r²SCAN gives Li3Ga3Ge2Si (P-4m2) a formation energy of -0.3 eV/atom.
When Nb2C (phase not stated) is measured, the formation enthalpy is -185.8 kJ/mol (298 K). r²SCAN gives alpha-diniobium carbide (Pnma) a formation energy of -0.6 eV/atom.
r²SCAN gives Pd2PtCuHg2 (P4mm) a formation energy of -0.2 eV/atom.
r2SCAN+U predicts that BaLaCoRuO6 (P21) has a formation energy of -2.4 eV/atom.